[B2GP-PLYP-D3(BJ)//ωB97X-D3(BJ)] gaseous RuO2F⁻, singlet, anion of: fluorodioxoruthenium: ΔE_elec(triplet − singlet) = 0.33 eV